First-principles data

Compound  Space group  Functional  Remark  Result
CdZn3Se4  Amm2  DFT-r2SCAN  signs depend on the cell's orientation  second-order NLO tensor element d32 24.9 pm/V; second-order NLO tensor element d31 -22.4 pm/V; second-order NLO tensor element d33 2.09 pm/V
tetragonal GaCd2AgTe4  I-42m  DFT-r2SCAN  signs depend on the cell's orientation  second-order NLO tensor element d14 -102 pm/V
monoclinic Al2Se3  Cc  DFT-r2SCAN  signs depend on the cell's orientation  second-order NLO tensor element d33 -8.80 pm/V; second-order NLO tensor element d31 5.36 pm/V; second-order NLO tensor element d32 3.78 pm/V; second-order NLO tensor element d13 -1.44 pm/V; second-order NLO tensor element d12 0.55 pm/V; second-order NLO tensor element d11 0.43 pm/V
cubic SiAs4Se8  F-43m  DFT-r2SCAN  signs depend on the cell's orientation  second-order NLO tensor element d14 -24.0 pm/V
hexagonal ZnSrOTe  P63mc  DFT-r2SCAN  signs depend on the cell's orientation  second-order NLO tensor element d33 -7.03 pm/V; second-order NLO tensor element d31 -2.16 pm/V
rhombohedral GaCdAsS  R3m  DFT-r2SCAN  signs depend on the cell's orientation  second-order NLO tensor element d33 -52.7 pm/V; second-order NLO tensor element d22 47.8 pm/V; second-order NLO tensor element d31 25.8 pm/V
tetragonal ZnCl2  I-42d  DFT-r2SCAN  signs depend on the cell's orientation  second-order NLO tensor element d14 1.74 pm/V
cubic RhZrSb  F-43m  DFT-r2SCAN  signs depend on the cell's orientation  second-order NLO tensor element d14 -32.6 pm/V
cubic ordered Mg0.75Hg0.25Te  P-43m  DFT-r2SCAN  signs depend on the cell's orientation  second-order NLO tensor element d14 36.2 pm/V
tetragonal BeMgS2  I-42d  DFT-r2SCAN  signs depend on the cell's orientation  second-order NLO tensor element d14 1.95 pm/V
tetragonal Au2BaF12  P-4m2  DFT-r2SCAN  signs depend on the cell's orientation  second-order NLO tensor element d31 -0.67 pm/V
monoclinic LaYO4  Cm  DFT-r2SCAN  signs depend on the cell's orientation  second-order NLO tensor element d31 -3.13 pm/V; second-order NLO tensor element d11 2.83 pm/V; second-order NLO tensor element d13 2.69 pm/V; second-order NLO tensor element d33 -2.65 pm/V; second-order NLO tensor element d32 0.79 pm/V; second-order NLO tensor element d12 0.40 pm/V
cubic Na3PSe4  I-43m  DFT-r2SCAN  signs depend on the cell's orientation  second-order NLO tensor element d14 21.0 pm/V
monoclinic Ga2S3  -  DFT-r2SCAN  signs depend on the cell's orientation  second-order NLO tensor element d33 27.4 pm/V; second-order NLO tensor element d11 -18.2 pm/V; second-order NLO tensor element d12 18.0 pm/V; second-order NLO tensor element d32 -12.4 pm/V; second-order NLO tensor element d31 -9.84 pm/V; second-order NLO tensor element d13 1.24 pm/V
rhombohedral LaSrPSe  R3m  DFT-r2SCAN  signs depend on the cell's orientation  second-order NLO tensor element d22 7.55 pm/V; second-order NLO tensor element d31 -7.07 pm/V; second-order NLO tensor element d33 -6.96 pm/V
wurtzite GaP  -  DFT-r2SCAN  signs depend on the cell's orientation  second-order NLO tensor element d33 56.1 pm/V; second-order NLO tensor element d31 -14.7 pm/V
InGa3N4  Cm  DFT-r2SCAN  signs depend on the cell's orientation  second-order NLO tensor element d32 4.58 pm/V; second-order NLO tensor element d11 1.72 pm/V; second-order NLO tensor element d12 -1.61 pm/V; second-order NLO tensor element d31 1.33 pm/V; second-order NLO tensor element d33 -1.02 pm/V; second-order NLO tensor element d13 -0.08 pm/V
LiGeBO4  I-4  DFT-r2SCAN  signs depend on the cell's orientation  second-order NLO tensor element d31 1.35 pm/V; second-order NLO tensor element d14 -1.27 pm/V
orthorhombic InBiBa2Se5  Cmc21  DFT-r2SCAN  signs depend on the cell's orientation  second-order NLO tensor element d31 -15.1 pm/V; second-order NLO tensor element d32 8.12 pm/V; second-order NLO tensor element d33 0.72 pm/V
Sr2LaF7  P3m1  DFT-r2SCAN  signs depend on the cell's orientation  second-order NLO tensor element d22 0.35 pm/V; second-order NLO tensor element d31 -0.11 pm/V; second-order NLO tensor element d33 -0.08 pm/V
triclinic SnAg2BaSeS3  P1  DFT-r2SCAN  signs depend on the cell's orientation  second-order NLO tensor element d23 -9.32 pm/V; second-order NLO tensor element d22 8.14 pm/V; second-order NLO tensor element d11 6.71 pm/V; second-order NLO tensor element d12 -5.21 pm/V; second-order NLO tensor element d13 -4.85 pm/V; second-order NLO tensor element d32 4.13 pm/V
monoclinic GeSiON2  Cm  DFT-r2SCAN  signs depend on the cell's orientation  second-order NLO tensor element d33 2.57 pm/V; second-order NLO tensor element d32 -1.58 pm/V; second-order NLO tensor element d11 -1.56 pm/V; second-order NLO tensor element d31 -1.39 pm/V; second-order NLO tensor element d12 1.25 pm/V; second-order NLO tensor element d13 -0.75 pm/V
tetragonal SnZn2GeP4  I-4  DFT-r2SCAN  signs depend on the cell's orientation  second-order NLO tensor element d14 -81.6 pm/V; second-order NLO tensor element d31 -12.5 pm/V
orthorhombic HfP2S6  Fdd2  DFT-r2SCAN  signs depend on the cell's orientation  second-order NLO tensor element d32 -13.7 pm/V; second-order NLO tensor element d33 6.65 pm/V; second-order NLO tensor element d31 0.01 pm/V
tetragonal Zn2GeSe4  I-4  DFT-r2SCAN  signs depend on the cell's orientation  second-order NLO tensor element d14 51.3 pm/V; second-order NLO tensor element d31 -9.20 pm/V
tetragonal Zn2HgMgSe4  I-42m  DFT-r2SCAN  signs depend on the cell's orientation  second-order NLO tensor element d14 32.3 pm/V
triclinic Ga2ZnSeS3  P1  DFT-r2SCAN  signs depend on the cell's orientation  second-order NLO tensor element d33 -0.74 pm/V; second-order NLO tensor element d16 -0.59 pm/V; second-order NLO tensor element d22 -0.56 pm/V; second-order NLO tensor element d12 0.34 pm/V
triclinic Ga2ZnTe3S  P1  DFT-r2SCAN  signs depend on the cell's orientation  second-order NLO tensor element d14 -72.7 pm/V; second-order NLO tensor element d13 -15.2 pm/V; second-order NLO tensor element d32 -14.9 pm/V; second-order NLO tensor element d16 13.0 pm/V; second-order NLO tensor element d11 -11.7 pm/V; second-order NLO tensor element d22 -8.04 pm/V
monoclinic Li6AsS5I  Cc  DFT-r2SCAN  signs depend on the cell's orientation  second-order NLO tensor element d12 -1.33 pm/V; second-order NLO tensor element d11 -1.13 pm/V; second-order NLO tensor element d33 -0.90 pm/V; second-order NLO tensor element d13 0.89 pm/V; second-order NLO tensor element d31 0.74 pm/V; second-order NLO tensor element d32 0.14 pm/V
monoclinic Cd2HgS3  Cc  DFT-r2SCAN  signs depend on the cell's orientation  second-order NLO tensor element d33 -41.3 pm/V; second-order NLO tensor element d12 -28.5 pm/V; second-order NLO tensor element d11 28.1 pm/V; second-order NLO tensor element d32 20.4 pm/V; second-order NLO tensor element d31 19.8 pm/V; second-order NLO tensor element d13 0.36 pm/V
orthorhombic SrB2Se6  Cmc21  DFT-r2SCAN  signs depend on the cell's orientation  second-order NLO tensor element d31 -6.13 pm/V; second-order NLO tensor element d33 -4.67 pm/V; second-order NLO tensor element d32 -1.89 pm/V
rhombohedral MgS  R3m  DFT-r2SCAN  signs depend on the cell's orientation  second-order NLO tensor element d31 -0.63 pm/V; second-order NLO tensor element d22 0.25 pm/V; second-order NLO tensor element d33 -0.05 pm/V